First-principles data

* CrGeTe4 (Imma): r²SCAN+rVV10 shortest Cr–Te bond length 2.69 angstrom, shortest Ge–Te bond length 2.79 angstrom
* anatase-type SnO2: r2SCAN meta-GGA shortest Sn–O bond length 2.05 angstrom
* Rb3Tl2AgCl6 (#12): r²SCAN+rVV10 shortest Ag–Cl bond length 2.85 angstrom, shortest Tl–Cl bond length 3.15 angstrom, shortest Rb–Cl bond length 3.17 angstrom
* Y5Sc3Sb8 (#166): r²SCAN+rVV10 shortest Sc–Sb bond length 2.97 angstrom, shortest Y–Sb bond length 3.03 angstrom
* CuPtCl4 (C2/c): r²SCAN+rVV10 shortest Cu–Cl bond length 2.26 angstrom, shortest Pt–Cl bond length 2.29 angstrom
* Hf2AsSe2 (R-3m): r²SCAN+rVV10 shortest Hf–Se bond length 2.67 angstrom, shortest Hf–As bond length 2.69 angstrom
* Tl3AsPo3 (#160): r²SCAN+rVV10 shortest As–Po bond length 2.72 angstrom, shortest Tl–Po bond length 3.43 angstrom
* Ba2CdIrO6 (#225): r2SCAN meta-GGA shortest Ir–O bond length 1.93 angstrom, shortest Cd–O bond length 2.24 angstrom, shortest Ba–O bond length 2.95 angstrom
* YScAu2Si2 (#156): r2SCAN meta-GGA shortest Au–Si bond length 2.51 angstrom, shortest Sc–Au bond length 2.84 angstrom, shortest Y–Si bond length 2.95 angstrom
* Zr4Nb2Ge3C3 (C2/c): r2SCAN meta-GGA shortest Nb–C bond length 2.19 angstrom, shortest Zr–C bond length 2.30 angstrom, shortest Nb–Ge bond length 2.78 angstrom
* Ta6Nb5W (#71): r2SCAN meta-GGA shortest Ta–W bond length 2.81 angstrom, shortest Ta–Nb bond length 2.83 angstrom
* V3Rh2Pd3 (#71): r2SCAN meta-GGA shortest V–Rh bond length 2.55 angstrom, shortest V–Pd bond length 2.66 angstrom, Pd–Pd nearest-neighbor distance 2.69 angstrom
* NaPdPu2S4 (Cmcm): r2SCAN meta-GGA shortest Pd–S bond length 2.43 angstrom, shortest Pu–S bond length 2.76 angstrom, shortest Na–S bond length 2.97 angstrom
* TlAgVI6 (#5): r²SCAN+U+rVV10 shortest V–I bond length 2.69 angstrom, shortest Ag–I bond length 2.82 angstrom, shortest Tl–I bond length 3.31 angstrom
* Ti3VAl2N2 (#156): r2SCAN meta-GGA shortest V–N bond length 2.03 angstrom, shortest Ti–N bond length 2.06 angstrom, shortest V–Al bond length 2.74 angstrom, shortest Ti–Al bond length 2.82 angstrom
* Sc3Zr3RuBi2 (#189): r2SCAN meta-GGA shortest Zr–Ru bond length 2.69 angstrom, shortest Sc–Bi bond length 3.10 angstrom, shortest Zr–Bi bond length 3.10 angstrom
* WPt5 (#65): r2SCAN meta-GGA shortest W–Pt bond length 2.70 angstrom, Pt–Pt nearest-neighbor distance 2.72 angstrom
* CaScH5 (#15): r2SCAN meta-GGA shortest Sc–H bond length 1.99 angstrom, shortest Ca–H bond length 2.31 angstrom
* C14H10N2 (P21/c): r²SCAN+rVV10 shortest H–N bond length 1.01 angstrom, shortest C–H bond length 1.08 angstrom, shortest C–N bond length 1.38 angstrom, C–C nearest-neighbor distance 1.39 angstrom
* Mn3Pt5 (#65): r2SCAN meta-GGA shortest Mn–Pt bond length 2.68 angstrom
* Mg2In2S5 (#164): r²SCAN+rVV10 shortest In–S bond length 2.37 angstrom, shortest Mg–S bond length 2.56 angstrom
* MnPdCuGa (#216): r2SCAN meta-GGA shortest Cu–Ga bond length 2.62 angstrom, shortest Mn–Pd bond length 2.62 angstrom, shortest Pd–Ga bond length 2.62 angstrom
* BiFePaO5 (#15): r²SCAN+U shortest Fe–O bond length 1.92 angstrom, shortest Pa–O bond length 2.17 angstrom, shortest Bi–O bond length 2.37 angstrom
* Ba6MgGa (#139): r2SCAN meta-GGA shortest Ba–Ga bond length 3.63 angstrom, shortest Ba–Mg bond length 3.63 angstrom, Ba–Ba nearest-neighbor distance 4.11 angstrom